First-principles data

Q: What does r2SCAN+rVV10 give for Tc(0001) on a rhombohedral GeTe(11-20) substrate?
A: The d_min (film–substrate) is 2.43 Å and the interface dipole potential is 0.26 eV.

Task: estimate the r2SCAN meta-GGA result for the PdSn/InP(100) interface.
Answer: interfacial energy per unit area (γ_int) 0.76 J/m^2